Computed values

[PBEsol on rescaled r²SCAN geometries] Rh in Fm-3m, No. 225, (111) cleavage through a layer of substitutional Mn on Rh sites, Mn areal density 4.0 nm⁻², i.e. 1 per 4 in-plane primitive cells, uncharged cell, interlayer spacing 2.19 Å at the cut (remark: the same calculation in r2SCAN missed its lab check): relaxed ΔW_sep per Mn atom (bulk-to-surface E_seg, negative if embrittling) = 0.00 eV, relative change in relaxed cleavage energy compared with the pristine crystal = 0.0 %